## Y2MoTe3O12 (Pnma), Mo–Te antisite pair, charge: 0
r²SCAN+rVV10 results
formation energy of a pair of neighbouring anti-site defects: 0.90 eV

## KNa2P3O9 (P-1), K-on-Na antisite defect (K_Na), 2i site, fractional coordinates 0.29, 0.22, 0.49, growth regime where this defect forms most readily
r²SCAN with HSE06 band edges results
formation energy at the VBM for charge state 0: 0.32 eV